First-principles data

* Si2N2O in Cmc2_1, No. 36, Au diffusing interstitially, path: the lowest for long-range travel along one line, charge -1: PBEsol (remark: not checked against measurements) migration barrier 0.55 eV
* 3C-SiC in F-43m, No. 216, Pt atom occupying a C lattice site, charge state +2: r²SCAN + T-matrix (remark: not checked against measurements; the defect's scattering is probably a little low; a charged defect's resonance can depend on the cell's size) lowest resonant phonon-scattering frequency (sharp or broad, from the scattering phase shifts) 2.7 THz
* one Se atom on free-standing graphene with a trivacancy: transition-state theory on HSE06-D3(BJ) on r²SCAN+rVV10 geometries (remark: not checked against measurements; bonds of the sheet break open; only between two bound sites, not for getting free; assumes that the spin changes freely; rough, by a factor of ten or more; no tunnelling) log10 of the rate of crossing the barrier through the sheet in s⁻¹ (from where it lands, 25 °C) -4.4, log10 of the rate of crossing the barrier through the sheet in s⁻¹ (from where it lands, 400 °C) 5.1
* CuAu-I ordered InGaAs2 in P-4m2, Ca migration by the interstitial mechanism, an ordered alloy, path: the lowest for long-range travel within one plane, charge +2: r²SCAN (remark: a rival form or path lies close; not checked against measurements) lowest principal value of the saddle's elastic dipole less the ground state's orientation average (positive if it expands the crystal) -4.6 eV, middle principal value of the saddle's elastic dipole less the ground state's orientation average (positive if it expands the crystal) 5.4 eV, highest principal value of the saddle's elastic dipole less the ground state's orientation average (positive if it expands the crystal) 7.2 eV
* HfF4(100) carrying one additional HfF4 formula unit, reaction Hf(CO)* + CO(g) → Hf(CO)2* at the added Hf atom (originally bonded to 6 F), surface unit cell of 1.52 nm²: rev-vdW-DF2//r²SCAN+rVV10 (remark: not checked against measurements) reaction energy of the ligand's uptake -0.28 eV
* aqueous cleavage of the Ge-O bond of Ge(OH)3-OSiH3 (a cluster model of SiGe's oxide) by oxalic acid, explicit solvation by 3 further H2O, 1 mol dm⁻³ etchant, associative mechanism as an alternative to the lowest route found: LC-ωPBE-D3(BJ)/SMD//B3LYP-D4 (remark: this method missed its lab check) Gibbs energy barrier at 25 °C (largest rise from the reactants or any minimum reached first) 54.8 kJ/mol
* prereaction complex for the ligand exchange TaHCl4(g) + AlH3(g) → TaH2Cl3(g) + AlH2Cl(g), spin multiplicity 1: PW6B95-D3(BJ)//ωB97X-D3(BJ) (remark: not checked against measurements) enthalpy at 298 K relative to the separated reactants -126.0 kJ/mol
* H-occupied O vacancy in amorphous In-Mg oxide with In:Mg = 5:1, charge state +1, H bonded to In (1.78 Å) and Mg (2.15 Å), closest O 2.71 Å away from H: r²SCAN (remark: a learned potential made the glass; this method's wavenumbers just missed their lab check) highest harmonic wavenumber of H 1613 cm-1, Bader charge of H -0.48 e
* diffusion of the pair of substitutional Mg and a vacancy on Si sites in bulk fluorite NiSi2: r²SCAN (remark: not checked against measurements) migration barrier 1.38 eV
* hydroxylated α-cristobalite SiO2(101) (single silanols, 4.9 OH/nm²), O atom (in C3H11AlNO3; bonded to H and O; accepting an H bond from O) of the adsorbed product of the step O-AlH2(NMe3)* + O3 → O-AlH(NMe3)(OOOH)* (earlier: AlH3(NMe3) binds at O-H and loses H as H2), surface coverage 0.61 nm⁻²: HSE06 ΔSCF on r²SCAN+rVV10 geometries (remark: not checked against measurements; the product may have lower forms; less sure, as electrons probably drifted into a level that the hole pulls down) core-level O 1s binding-energy shift (relative to O bonded to O in gaseous O3) -1.14 eV
* Ge(111) with a full top-site H termination (one H per top Ge atom) after adsorbing 2.4 HCl per nm², surface unit cell of 1.25 nm²: r²SCAN+rVV10 (remark: a rebuilt layer, which a real surface needn't reach; this method missed its lab check on level shifts) shift of the vacuum level from the unmodified surface (against the potential deep in the slab) 0.74 eV
* amorphous SnO2, one Ar atom: r²SCAN+rVV10 (remark: not checked against measurements; a learned potential made the glass; in some cells a lower path may be missing, or what the saddle joins is unconfirmed, or the top is approximate, as no saddle converged) barrier to permeation (highest point of the easiest path through the glass, relative to the free gas, median over 5 cells) 4.96 eV, barrier to permeation with zero-point energy (highest point of the easiest path through the glass, relative to the free gas, median over 5 cells) 4.99 eV, barrier to diffusion (highest point of the easiest path through the glass, relative to the lowest site, median over 5 cells) 3.22 eV, barrier to diffusion with zero-point energy (highest point of the easiest path through the glass, relative to the lowest site, median over 5 cells) 3.21 eV
* h-BN, complex formed by a N-on-B antisite defect and a N-on-B antisite defect, at the measured lattice, charge -1, spin 1/2, about C1 symmetry, nucleus: B with 3 N at 1.46 to 1.49 Å, 2.5 Å from the atom with the most spin: r²SCAN on HSE06 geometries (remark: a lower, rearranged state exists; in a test radical the isotropic part was over 25% off the all-electron value) isotropic ¹¹B hyperfine coupling a 11.7 MHz, axial ¹¹B hyperfine coupling b (A∥ = a + 2b) 1.80 MHz
* clean wurtzite ZnO(10-10), C atom (in C5H7O2; bonded to 3 H and C; one of 2 alike) of reacted acetylacetone (enol) (split into C5H7O2 (on Zn) and H (on O)), surface coverage 0.75 nm⁻²: HSE06 ΔSCF on r²SCAN+rVV10 geometries (remark: not checked against measurements; other products may be lower) core-level C 1s binding-energy shift (relative to C bonded to 3 H and C in gaseous Hacac, a mean over 2 such atoms) -0.73 eV
* β-Si3N4(0001) with 6.0 NH2 and 6.0 NH per nm², reaction N-H* + Ga(NMe2)3 → N-Ga(NMe2)2* + HNMe2 (first ligand exchange), 1.50 nm² cell: HSE06-D3(BJ)//r²SCAN+rVV10 with a ωB97M-V cluster correction (remark: not checked against measurements) adsorption energy before reaction (negative if bound) -1.24 eV, reaction energy (from the separated reactants to the separated products) -0.50 eV, reaction energy (from the separated reactants to the adsorbed products, before desorption) -1.70 eV, desorption energy of the gaseous product 1.20 eV
* amorphous In-Ga-Zn-O (In:Ga:Zn = 3:1:2), O atom (bonded to 2 In, 1 Ga and 1 Zn; to 1 In, 1 Ga and 1 Zn without the defect; 2.54 Å from the defect) at an O vacancy holding two H (charge 0; as two H on metals; the missing O was bonded to 1 In and 2 Zn; nearest metals Zn at 2.0 Å, In at 2.0 Å, Zn at 2.3 Å, In at 3.2 Å and Ga at 3.5 Å): HSE06 on r²SCAN geometries (remark: such values missed their lab check; a learned potential made the glass) quadrupole coupling C_Q of ¹⁷O 3.97 MHz